DFT results

NbC (Fm-3m, #225), mode I cleavage on (110), interlayer spacing 1.58 Å at the cut, mixed Nb/C termination on both faces / r2SCAN (remark: r2SCAN probably overstates the clean faces' magnetism) / cleavage stress σ at an opening of 0.15 Å (unrelaxed): 25.6 GPa / cleavage stress σ at an opening of 0.3 Å (unrelaxed): 40.3 GPa / cleavage stress σ at an opening of 0.45 Å (unrelaxed): 47.0 GPa / cleavage stress σ at an opening of 0.6 Å (unrelaxed): 48.3 GPa / cleavage stress σ at an opening of 0.8 Å (unrelaxed): 44.9 GPa / cleavage stress σ at an opening of 1.05 Å (unrelaxed): 37.2 GPa
SiO₂(101) (α-cristobalite, 4.9 single silanols/nm²), band of the symmetric C-H stretch of CH3 bonded to N (2 modes per cell) at the reacting site after the step O-H* + Mo(NtBu)2(NMe2)2 → O-Mo(NtBu)2(NMe2)* + HNMe2, 1.6 nm² supercell / r2SCAN+rVV10 (remark: the product may have lower forms) / mean internuclear distance r of the bonds taking part in the stretch: 1.099 Å / axial component of the bond's Cartesian interatomic force constant: 28.2 eV/Å²